We ran r²SCAN on trigonal SnGe (P3m1) (+0.75% (112̄0) biaxial strain) and found that its volume is 29 Å³/atom.
When tetragonal AgCo₂Ti₃ (P4/mmm) is calculated with optPBE-vdW, the volume is 15 Å³/atom.